Ag$_{2}$F$_{4}$O$_{2}$Ru (space group No. 12) by LDA -> calculated energy band gap 0.6 eV
Ru2Si, (010) film, about 8 Å thick, with Pd for the outermost Ru by HSE12 -> calculated energy band gap 0.0 eV
Ca2Ir2Ni (space group Immm), (100) surface, 6.5 Å film by PBEsol -> calculated energy band gap 0.0 eV
O$_{6}$Sc$_{3}$Y (space group No. 31) by DSH -> calculated energy band gap 5.2 eV
Ba$_{2}$O$_{4}$Si (010) (space group No. 11), 8.5 Å film by PBEsol -> calculated energy band gap 3.6 eV
Au$_{6}$In$_{2}$Pd (001) (space group No. 12), 8.0 Å film by HSE06 -> calculated energy band gap 0.0 eV
Al$_{2}$Au$_{2}$Cu$_{3}$, (001)-oriented film, about 13 Å thick (on the ordered crystal's own axes), with Ga for the outermost Al by HISS -> calculated energy band gap 0.0 eV
Al$_{3}$CuRu$_{2}$ (100) (space group No. 129), 10.6 Å film by r2SCAN+SOC -> calculated energy band gap 0.0 eV